{"formula": "(101)-oriented alpha-cristobalite SiO2 with 4.9 Q3 Si-OH surface sites per nm²", "case": "band of the torsion of CH3 bonded to N (mixed with the skeletal bend at Hf bonded to three N and two O; skeletal bend at N bonded to two C and Hf; one mode per cell) at the reacting site after the step O-H* + HfCp(NMe2)3 → O-Hf(NMe2)3* + CpH, in-plane cell area of 1.6 nm²", "xc": "r²SCAN+rVV10", "remark": "the product may have lower forms; less sure, as it couples to atoms that were held", "contribution of the assigned motion to the band [%]": 31}